Calculated properties

Calculations on a C atom (bonded to H and 2 C; one of 3 alike) of intact adsorbed pyridine on clean (0001)-oriented α-Al₂O₃ surface (surface concentration Γ = 0.73 nm⁻²) with r2SCAN ΔSCF on r2SCAN+rVV10 geometries (remark: not checked against measurements) yield an initial-state part of the C 1s shift (relative to C bonded to H and 2 C in gaseous pyridine, 1.39 and 1.39 Å from its heavy neighbours) of 1.51 eV.
Calculations on a C atom (bonded to 3 H and Hf) of intact adsorbed HfCp2Me2 on (0001) face of ruthenium with 25% of its hcp hollows filled by oxygen in a 2×2 superstructure (surface concentration Γ = 0.99 nm⁻²) with r2SCAN ΔSCF on r2SCAN+rVV10 geometries (remark: not checked against measurements; at best metastable, as a reacted form is lower) yield an initial-state part of the C 1s shift (relative to C bonded to 3 H and Hf in gaseous HfCp2Me2, after adding the adsorbate-free surface's work function) of 1.73 eV.
Calculations on a C atom (bonded to 3 H and Si; one of 2 alike) of intact adsorbed SiMe2Cl2 on clean RuAl(110) surface (surface concentration Γ = 1.00 nm⁻²) with r2SCAN ΔSCF on r2SCAN+rVV10 geometries (remark: not checked against measurements; at best metastable, as a reacted form is lower) yield an initial-state part of the C 1s shift (relative to C bonded to 3 H and Si in gaseous SiMe2Cl2, after adding the adsorbate-free surface's work function) of 1.11 eV.
With r2SCAN ΔSCF on r2SCAN+rVV10 geometries, we obtain for a C atom (bonded to H, 2 C and La; one of 12 alike) of intact adsorbed La(iPrCp)3 on hydroxylated α-cristobalite SiO₂(101) (single silanols, 4.9 OH/nm²) (surface concentration Γ = 0.61 nm⁻²) (remark: not checked against measurements) an initial-state part of the C 1s shift (relative to C bonded to H, 2 C and La in gaseous La(iPrCp)3, 1.41, 1.42 and 2.85 Å from its heavy neighbours) of 0.11 eV.
Calculations on a C atom (bonded to 3 H and C) of intact adsorbed BuSH on clean NiAl(110) surface (surface concentration Γ = 1.08 nm⁻²) with r2SCAN ΔSCF on r2SCAN+rVV10 geometries (remark: not checked against measurements) yield an initial-state part of the C 1s shift (relative to C bonded to 3 H and C in gaseous BuSH, after adding the adsorbate-free surface's work function) of 0.67 eV.
With r2SCAN ΔSCF on r2SCAN+rVV10 geometries, we obtain for a C atom (bonded to 2 H and 2 C; one of 2 alike) of intact adsorbed (benzene)(1,3-cyclohexadiene)ruthenium on pristine Mo(110) (surface concentration Γ = 0.89 nm⁻²) (remark: not checked against measurements; partly dissociated, with a bond stretched by over 18%) an initial-state part of the C 1s shift (relative to C bonded to 2 H and 2 C in gaseous Ru(C6H6)(chd), after adding the adsorbate-free surface's work function) of 2.04 eV.
With r2SCAN ΔSCF, we obtain for a defect pair of C on the O site and H at an interstitial site in beta-Ga₂O₃ (space group C2/m, monoclinic) (charge +3, on the O site with 3 Ga at 1.84 to 1.94 Å, atom: C with 1 H at 1.09 Å, 2 O at 1.46 Å and 1 Ga at 2.00 Å, part of the defect) (remark: such values missed their lab check) an initial-state term of ΔE_B(C 1s) (reference: interstitial C, defect charge +4) of -3.90 eV.
Calculations on a defect pair of a C interstitial and a C interstitial in 4H-SiC (4H polytype, charge +2, on the C site with 4 Si at 1.88 to 1.90 Å and the C site with 4 Si at 1.89 Å, atom: C with 2 C at 1.29 to 1.41 Å and 2 Si at 1.89 to 1.98 Å, part of the defect) with r2SCAN ΔSCF (remark: such values missed their lab check) yield an initial-state component of the C 1s XPS chemical shift, referenced to the mean of all carbon sites in the defect-free crystal of 2.78 eV.
Calculations on a C atom (in C5H13AlO; bonded to H, O and 2 C) of reacted AlMe2(OiPr) (turned into C5H13AlFO (with F from the slab, on Si)) on F-terminated Si(100)-(2×1) (one F per dimer atom) (surface concentration Γ = 0.85 nm⁻²) with r2SCAN ΔSCF on r2SCAN+rVV10 geometries (remark: not checked against measurements; other products may be lower) yield an initial-state part of the C 1s shift (relative to C bonded to H, O and 2 C in gaseous AlMe2(OiPr)) of 2.39 eV.